DFT-PBEsol run on bromellite (BeO), (10-10) surface plane, thickness t = 18.7 Å finished: IP = 7.13 eV
DFT-PBE run on aluminum nitride (AlN), (10-10) surface plane, thickness t = 8.1 Å finished: IP = 5.63 eV [experiment: AlN (P63mc): ionisation energy = 9.5 eV (air-exposed epitaxial film, unchanged after sputter and anneal, synchrotron ARUPS)]
DFT-PBEsol run on wurtzite LiBr (P63mc), (10-10) surface, 7.2 Å film finished: IP = 7.14 eV
DFT-PBEsol run on wurtzite ZnTe(11-20) slab (P6_3mc, #186), thickness t = 4.4 Å finished: IP = 5.67 eV [experiment: ZnTe (phase not stated): ionisation energy = 5.76 eV (photothreshold)]